DFT results

We ran PBEsol on tetragonal Fe3Co2Pt (P4/mmm) (-2.25% biaxial strain parallel to (001)) (remark: doubtful) and found that its energy relative to the unstrained structure is 3.662 meV per atom.
We ran MACE-MPA-0 (machine-learned potential) on monoclinic PtPdNi2Ge4 (Pm) (-2.4% biaxial strain parallel to (001)) and found that its energy relative to the unstrained structure is 9.892 meV per atom and its mean in-plane normal stress in the tension-positive convention is -4.463 GPa.
When MnFePtNi (Pmmm) (+2.4% uniaxial strain along [100], other dimensions held) is calculated with SevenNet-l3i5 (machine-learned potential), the energy relative to the unstrained structure is 7.289 meV per atom and the uniaxial tensile stress (negative in compression) is 7.420 GPa.
When trigonal W4S7Te (P3m1) (+1.5% [11-20] uniaxial strain) is calculated with GFN1-xTB (tight binding), the energy relative to the unstrained structure is 2.401 meV per atom and the uniaxial tensile stress (negative in compression) is 2.919 GPa.